When La$_{3}$ZnN (Pnma) is calculated with r2SCAN+rVV10, the electrons per atom (filled shells, La 5d) is 2.1, the band centre from the Fermi level (filled shells, La 5d) is -1.62 eV, the electrons per atom (filled shells, La 4f) is 0.2, the band centre from the Fermi level (filled shells, La 4f) is -1.89 eV, the electrons per atom (filled shells, Zn 3d) is 9.9 and the band centre from the Fermi level (filled shells, Zn 3d) is -6.98 eV.
We ran r²SCAN on La$_{2}$PdScO$_{6}$ (C2/m) and found that its electrons per atom (filled shells, Sc 3d) is 1.2, its band centre from the valence band top (filled shells, Sc 3d) is -3.66 eV, its electrons per atom (filled shells, O 2p) is 4.9 and its band centre from the valence band top (filled shells, O 2p) is -3.19 eV.
We ran r²SCAN on La$_{2}$MgSn (Fm$\bar{3}$m) and found that its electrons per atom (filled shells, Sn 5p) is 2.9 and its band centre from the Fermi level (filled shells, Sn 5p) is -2.11 eV.
We ran r²SCAN on GdRu$_{3}$B$_{2}$ (P6/mmm) and found that its electrons per atom (filled shells, B 2p) is 2.3 and its band centre from the Fermi level (filled shells, B 2p) is -3.80 eV.